Calculated properties

[harmonic transition-state theory on rev-vdW-DF2] elementary step CCHOH* + O* → CCHO* + OH* on Ru(0001) (remark: this method missed its lab check on barriers): log10 of the forward rate constant in s⁻¹ (200 °C, per site at unit coverages) = 7.6, log10 of the forward rate constant in s⁻¹ (300 °C, per site at unit coverages) = 8.6, log10 of the forward rate constant in s⁻¹ (400 °C, per site at unit coverages) = 9.4
[harmonic transition-state theory on optB88-vdW//rev-vdW-DF2] the reaction Ti(N(CH3)2)4* → Ti(CH3NCH2)(N(CH3)2)3* + H* on Si-terminated C54-TiSi2(111) (remark: the same calculation in rev-vdW-DF2 missed its lab check on barriers; the barrier may be too low, as DFT didn't follow the whole path): log10 of the forward rate constant in s⁻¹ (200 °C) = 0.3, log10 of the forward rate constant in s⁻¹ (300 °C) = 2.4, log10 of the forward rate constant in s⁻¹ (400 °C) = 3.8, log10 of the backward rate constant in s⁻¹ (300 °C, per site at unit coverages) = 4.2, log10 of the reaction probability per collision from the gas (300 °C) = -3.9
[harmonic transition-state theory on rev-vdW-DF2] reaction Al(CH3)3* → Al(CH3)2* + CH3* on Al-terminated θ-CuAl2(001) precovered with 2.2 hfac per nm², 1.83 nm² cell, hfac: hexafluoroacetylacetonate (remark: this method missed its lab check on clean surfaces' barriers; the layer rearranges into a lower form than its reference; the surface itself rearranges; counts from the reactant's rearranged layer; the search may have missed a lower arrangement of the layer; may be too fast, as any rise to the separated fragments isn't counted): log10 of the forward rate constant in s⁻¹ (200 °C) = 4.2, log10 of the forward rate constant in s⁻¹ (300 °C) = 5.3, log10 of the forward rate constant in s⁻¹ (400 °C) = 6.0
[harmonic transition-state theory on r2SCAN+rVV10//rev-vdW-DF2] *AlHBr → *AlBr + *H on the Al/Sc-terminated Al₃Sc(111) facet (remark: the same calculation in rev-vdW-DF2 missed its lab check on barriers): log10 of the forward rate constant in s⁻¹ (200 °C) = 10.2, log10 of the forward rate constant in s⁻¹ (300 °C) = 10.7, log10 of the forward rate constant in s⁻¹ (400 °C) = 11.1, log10 of the backward rate constant in s⁻¹ (300 °C, per site at unit coverages) = 8.1
[harmonic transition-state theory on rev-vdW-DF2] dissociation of adsorbed CH₃N(CH₂)CH₃ into adsorbed CH₃N(CH₂)CH₂ and H on Ni(111) (remark: this method missed its lab check on barriers): log10 of the forward rate constant in s⁻¹ (200 °C) = 5.4, log10 of the forward rate constant in s⁻¹ (300 °C) = 6.6, log10 of the forward rate constant in s⁻¹ (400 °C) = 7.5, log10 of the backward rate constant in s⁻¹ (300 °C, per site at unit coverages) = 5.7
[harmonic transition-state theory on rev-vdW-DF2] reaction Rh(chd)* + O* → Rh* + cyclo[CH(O)CHCH2CH2CHCH]* on Rh(211), chd: 1,3-cyclohexadiene (remark: this method missed its lab check on barriers; the barrier may be too low, as DFT didn't follow the whole path): log10 of the forward rate constant in s⁻¹ (200 °C, per site at unit coverages) = -15.1, log10 of the forward rate constant in s⁻¹ (300 °C, per site at unit coverages) = -10.3, log10 of the forward rate constant in s⁻¹ (400 °C, per site at unit coverages) = -6.8, log10 of the backward rate constant in s⁻¹ (300 °C, per site at unit coverages) = 2.6
[harmonic transition-state theory on r2SCAN+rVV10//rev-vdW-DF2] reaction Co(CH3C(CH2)CH3)(tmeda)Cl* → Co(tmeda)Cl* + CH3C(CH2)CH3* on Al/Co-terminated CoAl(110), tmeda: tetramethylethylenediamine (remark: the same calculation in rev-vdW-DF2 missed its lab check on barriers; a bond is so stretched that an adsorbate may be little more than its pieces; the energy of spin polarization is rev-vdW-DF2's; may be too high, as its change with spin is borrowed; the barrier may be far too high, as the path may not begin at the reactant's lowest pose; no saddle, as the path falls straight to the products; the slab's lower magnetic state isn't used; further bonds break past the saddle): log10 of the forward rate constant in s⁻¹ (200 °C) = 7.5, log10 of the forward rate constant in s⁻¹ (300 °C) = 8.4, log10 of the forward rate constant in s⁻¹ (400 °C) = 9.0
[harmonic transition-state theory on RPBE//rev-vdW-DF2] the reaction MoH(CO)* → MoH* + CO* on Mo(110): log10 of the forward rate constant in s⁻¹ (200 °C) = 7.8, log10 of the forward rate constant in s⁻¹ (300 °C) = 8.8, log10 of the forward rate constant in s⁻¹ (400 °C) = 9.4, log10 of the backward rate constant in s⁻¹ (300 °C, per site at unit coverages) = 12.1
[harmonic transition-state theory on optB88-vdW//rev-vdW-DF2] *SiH₂I₂ → *SiH₂I + *I on NbSi₂(10-12) (Si-terminated) (remark: the same calculation in rev-vdW-DF2 missed its lab check on barriers; an adsorbate has partly split; it probably has a faster way to split): log10 of the forward rate constant in s⁻¹ (200 °C) = 12.2, log10 of the forward rate constant in s⁻¹ (300 °C) = 12.3, log10 of the forward rate constant in s⁻¹ (400 °C) = 12.3
[harmonic transition-state theory on rev-vdW-DF2] reaction TiCp(NH)Cl* → TiCpCl* + NH* on N/Ti-terminated TiN(100) (remark: this method missed its lab check on barriers): log10 of the forward rate constant in s⁻¹ (200 °C) = -13.0, log10 of the forward rate constant in s⁻¹ (300 °C) = -8.4, log10 of the forward rate constant in s⁻¹ (400 °C) = -5.3, log10 of the backward rate constant in s⁻¹ (300 °C, per site at unit coverages) = 7.1
[harmonic transition-state theory on r2SCAN+rVV10//rev-vdW-DF2] dissociation of adsorbed BHBr into adsorbed BH and Br on W(110) (remark: the same calculation in rev-vdW-DF2 missed its lab check on barriers): log10 of the forward rate constant in s⁻¹ (200 °C) = 10.8, log10 of the forward rate constant in s⁻¹ (300 °C) = 11.1, log10 of the forward rate constant in s⁻¹ (400 °C) = 11.3, log10 of the backward rate constant in s⁻¹ (300 °C, per site at unit coverages) = 2.4
[harmonic transition-state theory on rev-vdW-DF2] MoSi₂(112) surface reaction Si₃H₈* → SiH₃SiHSiH₃* + H* (tetragonal structure, Si-terminated slab, 16.9 at./nm² of preadsorbed Si), slab cell with a surface area of 1.24 nm² (remark: this method missed its lab check on clean surfaces' barriers; the surface itself rearranges; the layer rearranges into a lower form than its reference; the layer has a lower arrangement that the search missed; counts from the reactant's rearranged layer): log10 of the forward rate constant in s⁻¹ (200 °C) = 8.2, log10 of the forward rate constant in s⁻¹ (300 °C) = 8.8, log10 of the forward rate constant in s⁻¹ (400 °C) = 9.2, log10 of the backward rate constant in s⁻¹ (300 °C, per site at unit coverages) = -2.5